Simulation summary

## In1 Pd2 Zn1 (space group #225)
r2SCAN results
mean density of states in a window of roughly ±0.2 eV centred on EF: 0.348 states/eV per atom
average band velocity magnitude at EF: 10.29 10⁵ m/s
isotropic shear modulus μ (Hill approximation): 24.02 GPa
Hill-averaged Young's modulus: 68.29 GPa
elastic constant C11: 152.7 GPa
elastic constant C12: 142.0 GPa

## Cu2 La1 Ni1 (space group #160)
r2SCAN results
mean density of states in a window of roughly ±0.2 eV centred on EF: 0.497 states/eV per atom
average band velocity magnitude at EF: 3.802 10⁵ m/s

## B6 La1 Y2 (space group #166)
HSEsol results
mean density of states in a window of roughly ±0.2 eV centred on EF: 0.318 states/eV per atom

## Mg1 Pd1 Pt4 Sb1 (space group #123), +0.75% biaxial strain in the (001) plane
SCAN results
mean density of states in a window of roughly ±0.2 eV centred on EF: 0.379 states/eV per atom